Simulation summary

Crystal & Space group & Case & Functional & Remark & Result \\
\hline
Ca4N2ClI & #187 & - & MACE-MPA-0+D3(BJ) (machine-learned potential) & - & lowest ω_opt(Γ) (< 0 if imaginary) 64.34 cm^-1 \\
SrMnSn & P4/nmm & - & PBEsol+DMFT & not the ground state & long-time d-shell moment in the paramagnet (maximum over sites) 3.599 μB; largest equal-time local magnetic moment of any d shell 3.714 μB \\
Ruddlesden-Popper Ba2ZrO4 & - & applied [110]–[001] shear of +4.5% & r2SCAN meta-GGA & - & energy difference ΔE with respect to the unstrained lattice 4.890 meV atom⁻¹; shear stress 2.064 GPa \\
BaCaSnBi & #47 & - & MS-B86bl & - & heat of formation -0.65 eV/atom \\